Calculated properties

| Formula | Space group | System | Theory | Remark | Result | measured |
|---|---|---|---|---|---|---|
| hexagonal Hg1 Na6 Sb1 | P-6m2 | In at the Sb position, 1 in 6 | DFT-PBEsol | - | lattice constant a 6.847 Å; lattice constant c 5.487 Å; mean distance from the doped site to its 12 nearest neighbours 3.389 Å; change in volume per atom 0.338 % | - |
| HgIn | R-3m | Si substituting for In, under +2.4% of biaxial strain in the (0001) plane, 6.25% Si | DFT-PBEsol | - | density of states within about 0.4 eV of the Fermi level 0.426 states/eV per atom | - |
| orthorhombic Ge1 Sc2 Se2 Te2 | Imm2 | (010) surface plane, 14.2 Å film | DFT-PBEsol | - | electron affinity 4.32 eV | - |
| GeP | C2/m | sheet, 1 layer | PBE+D3 | doubtful: it includes the strain energy of another functional's geometry | energy of formation 0.05 eV/atom | - |
| β-silicon nitride | - | (0001) surface plane, 5.8 Å film | PBE0@PBE | - | ionization energy 7.45 eV | - |
| cubic FeAl (iron monoaluminide) | Pm-3m | (110) surface plane, 10.2 Å film | DFT-PBE | - | surface energy 1.89 J/m2 | - |
| orthorhombic Nb2 W1 | Fmmm | (001) surface plane, 20.6 Å film | DFT-PBEsol | - | mean distance to the nearest neighbour 2.747 Å; distance between the film's outermost nuclei 18.17 Å; shortest distance between two atoms 2.720 Å | - |
| S4 Se2 Sn3 | - | nanosheet | DFT (LDA) | - | electron affinity 5.55 eV | - |
| orthorhombic Al1 In2 P2 Sb1 | Imm2 | (100) surface plane, 10.5 Å film | DFT-PBEsol | - | mean distance to the nearest neighbour 2.498 Å; distance between the film's outermost nuclei 9.363 Å; shortest distance between two atoms 2.345 Å | - |
| hexagonal C2 Si1 Ta1 | P63mc | neutral Si antisite on the Ta site, 32-atom cell, from the pure elements | DFT-PBE | doubtful: it includes the strain energy of another functional's geometry | defect formation energy -0.13 eV | - |
| orthorhombic Bi1 Li1 Se1 Te1 | Pmn21 | (100) surface plane, 6.7 Å film | SCAN | doubtful: it includes the strain energy of another functional's geometry | surface energy 0.38 J/m2 | - |
| ZnO | F-43m | neutral Zn vacancy, 32-atom cell | DFT-PBE | doubtful: the moment doesn't fit the electron count, so bands are partly filled on this k-mesh | net spin moment of the cell 1.778 μB; largest spin moment on one atom 0.214 μB | - |
| monoclinic As1 Ba1 Mo1 O8 P1 | Cm | - | PW91 | - | largest spin moment on one atom 1.581 μB; energy of mixing from BaMoP2O8 and BaMoAs2O8 in the C2/m structure 5.458 meV/atom | - |
| 2H-WS2 | P63/mmc | - | HSE06@PBE | - | calculated band gap 1.47 eV | band gap = 1.4 eV (bulk, indirect) |
| hexagonal Li1 Pd1 | P-6m2 | neutral Li-site vacancy, 36-atom cell, Li-rich | vdW-DF-C09 | doubtful: it includes the strain energy of another functional's geometry | defect formation energy 1.26 eV | - |
| orthorhombic Al2 Ga1 | Immm | (001) surface plane, 17.4 Å film | DFT-PBE | - | surface energy 0.92 J/m2 | - |